Computed values

Calculations on the reaction O-Hf(MeCp)2(OMe)* + H2S → O-Hf(MeCp)2(SH)* + MeOH (co-reactant's ligand exchange; following O-H* + Hf(MeCp)2Me(OMe) → O-Hf(MeCp)2(OMe)* + CH4; the grafted Hf is bonded to one O of the surface) on α-cristobalite SiO2(101) with 4.9 single Si-OH groups per nm² (lateral cell area of 1.63 nm²) with transition-state theory on r2SCAN+rVV10 (remark: this method missed its lab check on barriers; a higher saddle may lie on the way) yield a log10 of the rate constant of crossing the barrier in s⁻¹ (from the adsorbed state, 300 °C) of 3.1 and a log10 of the rate constant of crossing the barrier in s⁻¹ (from the adsorbed state, 400 °C) of 4.5.